CH2CN* on Mo(110) by rev-vdW-DF2 (remark: this method missed its lab check) => formation energy (against CH4(g), NH3(g) and H2(g)) 1.12 eV
single H substituting for one O in amorphous Ga–Zn oxide of composition Ga:Zn = 1:1, E_F − E_CBM = 0, vs. ½O2 and ½H2 by DFT-r2SCAN (remark: a learned potential made the glass; not checked against measurements; some of its traps are shallow in r2SCAN, and may ionise in a larger cell) => standard deviation over sites of the formation energy (charge -1) 0.41 eV
hydroxylated monoclinic ZrO2(-111) with 4.5 bridging OH nm⁻², MoCl5 adsorbed on a full inhibitor layer of butanethiol (bound by BuSH + OH* → C4H9S* + H2O; 3.0 per nm²), less one molecule per cell,, supercell area of 1.33 nm² by transition-state theory on r²SCAN+rVV10 (remark: not checked against measurements; with estimated vibrations) => Arrhenius activation energy of molecular desorption (400 °C) 2.17 eV, log10 of the prefactor of molecular desorption in s⁻¹ (400 °C) 17.8, log10 of the rate constant of molecular desorption in s⁻¹ (250 °C) -3.1, log10 of the rate constant of molecular desorption in s⁻¹ (400 °C) 1.5, log10 of the rate constant of molecular desorption in s⁻¹ (550 °C) 4.5
alpha-Al2O3 (space group R-3c), interstitial Si, in the growth that favours it most, with chemical potentials relative to the elements of 0 eV for Si by r²SCAN with HSE06 band edges (remark: a lower state may be missing; not converged with the cell's size; not checked against measurements) => formation energy with Fermi level at valence band top (charge -1) 18.70 eV
gas-phase reaction SnCl2(OiPr)2 → SnCl2(OiPr) + OiPr by a collision-limit estimate on r²SCAN-D4//PBE0-D3(BJ) (remark: not checked against measurements) => log10 of an upper bound on the high-pressure rate constant in s⁻¹ (200 °C) -10.5, log10 of an upper bound on the high-pressure rate constant in s⁻¹ (300 °C) -5.0, log10 of an upper bound on the high-pressure rate constant in s⁻¹ (400 °C) -1.2
α-cristobalite SiO2(101) with 4.9 single silanols per nm², O atom (in CH4InO; bonded to H and In; accepting an H bond from O) of the adsorbed product of the step O-InMe2* + H2O → O-InMe(OH)* + CH4 (earlier: InMe3 binds at O-H and loses Me as CH4), coverage 0.61 per nm² by PBEsol ΔSCF on r²SCAN+rVV10 geometries (remark: its lab check passed, but had no case like this; the product may have lower forms) => core-level O 1s binding energy (from the vacuum level of the adsorbate-free surface, calibrated to one measured line) 537.43 eV, core-level O 1s binding-energy shift (relative to the substrate's own line) -0.51 eV
amorphous InGaZnO_x (In/Ga/Zn molar ratio 1/3/2), O atom (bonded to 2 Ga and 1 Zn; 3.03 Å from the defect) at interstitial H (charge +1; as a hydroxyl; nearest metals Ga at 2.5 Å, In at 2.6 Å, Zn at 2.7 Å, Ga at 2.9 Å and Ga at 3.3 Å) by DFT-r2SCAN (remark: not checked against measurements; a learned potential made the glass; without the cell's charged background, about 0.2 eV higher per unit of positive charge; with the core hole its sign may differ) => initial-state O 1s binding-energy shift (relative to its element's mean in the defect-free film) 0.07 eV, initial-state O 1s binding-energy shift (relative to the same atom without the defect) 0.00 eV
AlHF2* on Ir(111) by detailed balance with unit sticking on rev-vdW-DF2 (remark: this method missed its lab check on binding energies; a bond is so stretched that an adsorbate may be little more than its pieces) => log10 of the desorption rate constant in s⁻¹ (200 °C) -10.0, log10 of the desorption rate constant in s⁻¹ (300 °C) -5.4, log10 of the desorption rate constant in s⁻¹ (400 °C) -2.3
gaseous TaCl(OEt), name: chloro(ethoxo)tantalum by ωB97X-D3(BJ) (remark: a ground state's spin is unsure) => Hirshfeld charge on the Ta atom 0.31 e, Hirshfeld charge on the Cl atom -0.21 e, Hirshfeld charge on the ethoxo ligand -0.10 e, Hirshfeld spin population on the Ta atom 1.00, Hirshfeld spin population on the Cl atom 0.00, Hirshfeld spin population on the ethoxo ligand 0.00
β-Ga2O3 (space group C2/m), W at the Ga position, at the 4i position with 6 O nearest neighbours at 2.00 Å on average by DD-RSH-CAM => zero phonon line (electron capture at charge +3) 3.01 eV, relaxation energy (electron capture at charge +3) 1.16 eV, mean phonon energy (electron capture at charge +3) 86 meV, lower bound on the Huang Rhys factor (electron capture at charge +3) 13.6, classical barrier to nonradiative capture (electron capture at charge +3) 0.73 eV, emission peak if radiative (electron capture at charge +3) 1.85 eV
amorphous InGaZnO_x (In/Ga/Zn molar ratio 2/2/1), nearest metal to an H on metal at interstitial H (charge -1) by DFT-r2SCAN (remark: such values missed their lab check, which had only other elements; a learned potential made the glass; some sites aren't minima in HSE06; some sites include a lasting rearrangement of the glass; most sites probably have a lower form) => size of the quadrupole coupling C_Q of ¹¹⁵In (mean over 15 sites where that is In) 232 MHz, size of the quadrupole coupling C_Q of ¹¹⁵In (lowest of 15 sites where that is In) 68 MHz, size of the quadrupole coupling C_Q of ¹¹⁵In (highest of 15 sites where that is In) 544 MHz, scatter (1σ) of the size of the quadrupole coupling C_Q of ¹¹⁵In (over 15 sites where that is In) 132 MHz, size of the quadrupole coupling C_Q of ¹¹⁵In (mean over the 5 sites where it's bonded to 4 O and 1 H) 254 MHz, size of the quadrupole coupling C_Q of ¹¹⁵In (mean over the 8 sites where it's bonded to 5 O and 1 H) 197 MHz
NH2/H-terminated GaN(10-10), with one NH2 per surface Ga and one H per surface N, reaction N-H* + Hf(NMe2)4 → N-Hf(NMe2)3* + HNMe2 (first ligand exchange), surface supercell of 0.99 nm² by r²SCAN+rVV10 (remark: not checked against measurements) => adsorption energy before reaction (negative if bound) -1.21 eV, reaction energy (from the separated reactants to the separated products) -0.82 eV, reaction energy (from the separated reactants to the separated products, at the best site found) -0.91 eV, reaction energy (from the separated reactants to the adsorbed products, before desorption) -1.11 eV, desorption energy of the gaseous product 0.28 eV
adsorbed indium cluster of 2 atoms on clean TiN(100), most favorable adsorption geometry found, cluster unreacted with the surface by r²SCAN+rVV10 (remark: this method missed its lab check) => binding energy per atom against isolated adatoms (positive if bound) 0.41 eV, energy to detach one atom as an isolated adatom 0.82 eV, binding energy per atom against free atoms (positive if bound) 2.33 eV
gaseous Ni(OAc), name: (acetato)nickel by binary-encounter-Bethe (BEB) theory on Hartree-Fock orbitals with an ωB97M-V threshold (remark: not checked against measurements; Hartree-Fock's electronic state may differ from DFT's) => peak total electron-impact ionization cross section 10.3 Å², electron energy at the peak of the ionization cross section 103 eV
WC (space group P-6m2), free-standing [10-10] nanowire (d = 0.46 nm), wire stoichiometry W4C4, 8 atoms in the 1D unit cell by PBEsol on rescaled r²SCAN geometries (remark: partly reconstructed from the ideal cut) => density of states at the Fermi level (broadened, with the Fermi level inside its gap) 0.0011 states/(eV atom)
Ge(100)-(2×1), with one OH and one H on each dimer, and every OH on the same side of the row, band of the Ge-H stretch of GeH bonded to three Ge (one mode per cell) at the reacting site before the step O-H* + MoO2Cl2 → O-MoO2Cl* + HCl, 1.3 nm² cell by rev-vdW-DF2 => mean length of the stretching bonds 1.554 Å
V_O with added H near the a-Al2O3/a-InGaZnO4 interface, 2.4 angstroms inside the InGaZnO4 (amorphous) from interface 1 by DFT-r2SCAN (remark: one site in one model; a nearby site is lower; a lower state of another sort isn't counted; a lower structure may be missing; the passivant doesn't stay bonded at the defect; includes a wider rearrangement of the stack; not checked against measurements) => passivation reaction energy (negative if exothermic) exchanging atoms with H2 molecules (Fermi level at mid-gap of amorphous InGaZnO4) -1.84 eV
a rearranged form of amorphous Si3N4 with NH2 and NH, after adsorbing 3.4 HF per nm², 1.16 nm² cell by r²SCAN+rVV10 (remark: a rebuilt layer, which a real surface needn't reach; one patch of a glass that a learned potential made) => mean Bader charge (added H bonded to 1 N) 0.40 e, mean H-N bond length (added H bonded to 1 N) 1.013 Å
the reaction NH2NH* → NH2N* + H* on Ru(10-15) by harmonic transition-state theory on r²SCAN+rVV10//rev-vdW-DF2 (remark: the same calculation in rev-vdW-DF2 missed its lab check on barriers) => log10 of the forward rate constant in s⁻¹ (200 °C) 3.2, log10 of the forward rate constant in s⁻¹ (300 °C) 5.2, log10 of the forward rate constant in s⁻¹ (400 °C) 6.6, log10 of the backward rate constant in s⁻¹ (300 °C, per site at unit coverages) 1.7
one Ca atom on free-standing monolayer h-BN with a single N vacancy, where it lands from below by r²SCAN+rVV10 (remark: this method missed its lab check) => height above the sheet's mid-plane -2.29 Å
4H-SiC, Na at the C position, 4H polytype, hexagonal C site, charge state +3, Na relaxed off-center, resembling a vacancy-interstitial pair, free-carrier scattering neglected, defect concentration 1×10²⁰ cm⁻³, directionally averaged by HSE06 (partly with r²SCAN force constants) + T-matrix and Boltzmann transport (remark: the same calculation in r2SCAN missed its lab check on dopants that give free carriers; the defect's scattering is probably a little low; from a small supercell, whose images affect the defect strongly) => lattice thermal conductivity at 300 K (with only the defect's force-constant change) 135 W/(m K)
HfN (space group Fm-3m), Hf migration by the vacancy mechanism, self-diffusion by optB86b-vdW on r²SCAN geometries (remark: not checked against measurements; activation energies built on it missed their lab check) => migration barrier (in all three dimensions) 4.77 eV
gas-phase ion-pair formation e⁻ + SeMeBr → SeMe⁺ + Br⁻ + e⁻ by PBE0-D3(BJ)//ωB97X-D3(BJ) (remark: not checked against measurements) => thermochemical threshold energy at 0 K 7.78 eV
cyclo[C(CH3)CH2CH2CH2CH2] adsorbed on Al/Sc-terminated Al3Sc(111) by rev-vdW-DF2 => net Bader charge on the adsorbate -0.74 e, work function change on adsorption (one adsorbate per 1.16 nm²) -0.47 eV, highest harmonic wavenumber of the adsorbate 2992 cm-1